Li2MnSnSe4 (space group I-4), +3% biaxial strain in the (001) plane, other dimensions held; BLYP; largest local spin magnetic moment μ_spin 4.225 μB
MoSrF₆ (space group P312, #149), +0.8% biaxial strain parallel to (112̄0); N12-SX; largest local spin magnetic moment μ_spin 1.719 μB
SnCu₂SiO₆ (space group Pmm2, #25), [100], [010] shear strain component = +0.75%; N12 (remark: not the ground state); largest local spin magnetic moment μ_spin 0.578 μB; E_strain 0.056 meV/atom; τ_shear 0.172 GPa
CdFeBa₂ (space group R3m, #160); SCAN+rVV10; largest local spin magnetic moment μ_spin 3.024 μB
Cs2VMnF6 (space group Fm-3m), on the lattice of Rb2VMnF6; PBEsol+U; largest local spin magnetic moment μ_spin 4.431 μB
CoBaS₂O₈ (space group C2/m, #12); HISS; largest local spin magnetic moment μ_spin 2.739 μB
CrRbKH₅ (space group Pmmm, #47); r2SCAN+rVV10 (remark: not the ground state); largest local spin magnetic moment μ_spin 2.338 μB
OsKF₆ (space group R3̄m, #166); HSE06; largest local spin magnetic moment μ_spin 1.725 μB
HfCrSi2C4 (space group P3m1), on the lattice of HfMoSi2C4; HSE06; largest local spin magnetic moment μ_spin 2.158 μB
Mn₂La₂O₃Te₂ (space group I4/mmm, #139), -1.6% biaxial strain parallel to (100); HSE06 (remark: doubtful: the result may have an error that comes from the set-up or the analysis); largest local spin magnetic moment μ_spin 4.245 μB
FeLaF₆ (space group Fm3̄m, #225); HSE06; largest local spin magnetic moment μ_spin 4.292 μB
CoNaF₆ (space group R3̄, #148), cell parameters taken from NaIrF₆; r²SCAN (remark: doubtful: two programs disagree under PBEsol); largest local spin magnetic moment μ_spin 1.410 μB
V₂Rb₂Br₅Cl (space group Amm2, #38); vdW-DF2 (remark: not the ground state); largest local spin magnetic moment μ_spin 2.627 μB
1T-VSe2 (space group P-3m1), +4.5% shear strain between [1-100] and [11-20]; HISS (remark: doubtful: the cells may be in different spin or electronic states, so their differences needn't come from the stated change); largest local spin magnetic moment μ_spin 1.514 μB
ilmenite TiNiO₃; LDA (remark: not the ground state); largest local spin magnetic moment μ_spin 1.495 μB; vs experiment: ordered moment = 2.3 μB (for Ni, neutron diffraction)
GdCuO2 (space group P63/mmc), -2% biaxial strain in the (0001) plane; PBEsol; largest local spin magnetic moment μ_spin 6.836 μB; E_strain 7.398 meV/atom; average in-plane normal stress (+ tensile, − compressive) -3.852 GPa
AlMnF₅ (space group Immm, #71), +2.4% biaxial strain in (100), no Poisson relaxation; PBEsol; largest local spin magnetic moment μ_spin 4.335 μB; E_strain 10.62 meV/atom; average in-plane normal stress (+ tensile, − compressive) 5.473 GPa; vs experiment: unstrained AlMnF5 (phase not stated): ordered moment = 4.05 μB (for Mn, 1.2 K)
Mn₅S₄Se (space group Cm, #8); HSE06 (remark: not the ground state); largest local spin magnetic moment μ_spin 4.563 μB
MnKCsF₂Cl₄ (space group I4̄m2, #119); rMS-RPBEl; largest local spin magnetic moment μ_spin 2.901 μB
β-Co₂As₂O₇ (space group C2/m, #12), at 15 GPa; PBEsol+U+SOC; largest local spin magnetic moment μ_spin 2.725 μB; max. abs. orbital moment on a single atom 0.153 μB
ZnPdCe₂O₆ (space group R3̄, #148); PBEsol+SOC; largest local spin magnetic moment μ_spin 0.692 μB; max. abs. orbital moment on a single atom 0.232 μB
MnMgTeO₆ (space group P312, #149); HSEsol (remark: not the ground state); largest local spin magnetic moment μ_spin 2.692 μB
FeAuF6 (space group R-3), +1.6% biaxial strain in the (10-10) plane; PBEsol; largest local spin magnetic moment μ_spin 3.468 μB; E_strain 1.135 meV/atom; average in-plane normal stress (+ tensile, − compressive) 0.773 GPa
SrCuF4 (space group I4/mcm); TASK; largest local spin magnetic moment μ_spin 0.759 μB